Simulation summary

Compound & Symmetry & System & Theory & Result \\
\hline
orthorhombic Fe3Al (triiron aluminide) & Immm & - & r²SCAN & D(EF) 0.43 per eV per atom \\
tetragonal Co2KAs2 & I4/mmm & - & r²SCAN & 3d-projected local density of states at the Fermi level per eV per cobalt atom 0.51; 4s-projected local density of states at the Fermi level per eV per arsenic atom 0.006; 4p-projected local density of states at the Fermi level per eV per arsenic atom 0.31 \\
monoclinic Sn3IrSr3 & C2/m & - & r²SCAN & second-order elastic constant C11 69.9 GPa; second-order elastic constant C12 27.5 GPa; second-order elastic constant C13 27.8 GPa; second-order elastic constant C22 85.3 GPa; second-order elastic constant C23 35.1 GPa; second-order elastic constant C33 83.9 GPa \\
tetragonal In6ZrY & P4/mmm & - & r²SCAN & interband ε2 at 0.5 eV 100; interband ε2 at 0.75 eV 40; interband ε2 at 1 eV 22; interband ε2 at 1.25 eV 21; interband ε2 at 1.5 eV 28; interband ε2 at 2 eV 28 \\
monoclinic Ta2TiMg2N6 & C2/m & - & r²SCAN & mean atoms-in-molecules (AIM) charge on Mg 1.73 e; mean atoms-in-molecules (AIM) charge on Ti 2.08 e; mean atoms-in-molecules (AIM) charge on Ta 2.61 e; mean atoms-in-molecules (AIM) charge on N -1.79 e \\
antiperovskite TlY3C & - & - & r²SCAN & occupied C 2p band center relative to the Fermi level -2.02 eV \\
monoclinic RhY6S5 & C2/m & - & r²SCAN & second-order elastic constant C46 13.7 GPa \\
tetragonal Pd9HfMg2 & P4/mmm & - & r²SCAN & interband ε2 at 0.5 eV 56; interband ε2 at 0.75 eV 32; interband ε2 at 1 eV 18; interband ε2 at 1.25 eV 14; interband ε2 at 1.5 eV 16; interband ε2 at 2 eV 27 \\
monoclinic IrBiBr6 & C2 & - & r²SCAN+rVV10 & calculated VBM–CBM gap 1.70 eV \\
Rb2Pu2O7 & Imma & - & HSE & calculated minimum direct band gap 2.32 eV \\
hexagonal Zn3AuIr2Zr3 & P-62m & - & r²SCAN & real permittivity ε′ at 633 nm 6.0; imaginary part of the dielectric function at 633 nm 24 \\
trigonal antimony triiodide & - & 121Sb Mössbauer spectrum & r²SCAN+rVV10 & Sb isomer shift δ (vs. InSb) -8.44 mm/s; nuclear quadrupole coupling constant of antimony -0.16 mm/s; Sb-site Vzz 0.36 ×10²¹ V/m²; quadrupole asymmetry parameter for antimony 0.00 \\